crystal & space group & case & method & remark & PL FWHM (0 K, electron capture, initial charge +4) [eV] \\
\hline
monoclinic HfO2 & P21/c & As on O's site, on the O site with 4 Hf neighbours at a mean 2.20 Å, net spin 1 μB at charge +4 and 0 μB at charge +3 & DD-r2SCAN & it has rearranged away from the named sites; one charge is never the lowest (negative U); an unsure charge correction; such values missed their lab check & 0.50 \\